Formula & Symmetry & System & Method & Strain along the (0001) plane normal [%] \\
\hline
MnTe & P63/mmc & +3.6% biaxial strain in the (0001) plane & GGA-PBEsol & -2.910 \\
Sb2S3 (antimony trisulfide) & R-3m & ε_biax = -2.4% in the (0001) plane & PBE+D3(BJ) & 2.398 \\
Sc2InGaO6 & R3 & ε_biax = -3.6% in the (0001) plane & GGA-PBEsol & 3.666 \\
MnBi2Se2Te2 & R3m & +2% biaxial strain in the (0001) plane & rev-vdW-DF2 & -2.209 \\
WTeO6 & R-3 & ε_biax = +2% in the (0001) plane & GGA-PBE & -0.883 \\
Mo2SeTe3 & P3m1 & +1% biaxial strain in the (0001) plane & rev-vdW-DF2 & -0.471 \\
ordered HgS0.5Se0.5 & P3m1 & ε_biax = +3% in the (0001) plane & GGA-PBEsol & -2.587 \\
15R-silicon carbide & R3m & ε_biax = +0.5% in the (0001) plane & r²SCAN & -0.086 \\
Ta2WMoSe8 & P3m1 & ε_biax = -1.5% in the (0001) plane & PBE+D3(BJ) & 0.481 \\
ordered Mg0.5Zn0.5O & P3m1 & ε_biax = +1% in the (0001) plane & DFT-LDA & -1.304 \\
ordered In0.25Ga0.75Te & P3m1 & ε_biax = +2% in the (0001) plane & PBE+D3(BJ) & -1.712 \\
Ta2NbMoCo8 & P3m1 & +2.4% biaxial strain in the (0001) plane & GGA-PBE & -1.762 \\
InGa3B4O12 & R32 & ε_biax = -1.6% in the (0001) plane & GGA-PBE & 1.297 \\
Zn3S2Te & P3m1 & +2% biaxial strain in the (0001) plane & DFT-LDA & -1.223 \\
CdZnS2 & P3m1 & +0.5% biaxial strain in the (0001) plane & GGA-PBEsol & -0.376 \\
NbMnFe4 & P-6m2 & ε_biax = +1% in the (0001) plane & GGA-PBE & -0.507 \\